O-vacancy defect near the interface of an amorphous ZrO2 film on amorphous Al2O3, depth in a-Al2O3 = 1.9 Å, relative to interface 1; HISS (remark: one site in one model; shallow levels aren't counted; includes a wider rearrangement of the stack; a lower structure may be missing); stable charge state at the VBM of amorphous ZrO2 2 e; defect charge state with the Fermi level at the conduction band edge of amorphous ZrO2 0.00 e
amorphous WO3, reaction W-O + NH3 → W-NH2 + H-O of one molecule with one W-O bond, at one 1.7 Å bond picked as typical, with the attacked W bonded to 5 O, and the leaving O to 1 W, in the product; r2SCAN+rVV10 (remark: a learned potential made the glass; its cells are open ones, with large voids; the attacked bond doesn't fully break); interatomic distance from the attacked W center to the leaving-group O 1.84 angstrom; distance between the attacked W and the N of the molecule 1.95 angstrom; internuclear distance r from the transferred H to the N of the attacking molecule 3.41 angstrom; distance of the transferred hydrogen atom from the leaving oxygen atom 1.00 angstrom
Ge(100)-p(2×2) (clean, buckled dimers), Zr atom (in C9H17N2Zr; bonded to 2 N and 5 C, and to Ge of the surface) of the adsorbed product of the step ZrCp(NMe2)3 → Zr(C5H5)(NMe2)2* + NMe2*, adsorbate coverage of 0.78 per nm²; r2SCAN ΔSCF on r2SCAN+rVV10 geometries (remark: its lab check passed, but had no case like this; its calibration, in a metal, may not carry over; the product may have lower forms; less sure, as electrons probably drifted into a level that the hole pulls down; less sure for a transition metal in a compound); BE(Zr 3d5/2) relative to E_vac of the surface prior to adsorption (single-line experimental calibration) 185.56 eV
interfacial Ru in the Rh(111)/two-layer graphene coincidence supercell, one solute atom in 0.81 nm², cells matched 13:16 at the surfaces, in-plane twist 13.9°, graphene strains -1.6% and -1.6%; r2SCAN+rVV10 (remark: not checked against measurements; an idealized interface, with no sites tried inside the graphene; the host has moments that may be an artifact); free-surface segregation energy from a substitutional site in bulk Rh (negative if bound) (solute on the graphene fracture surface) 5.38 eV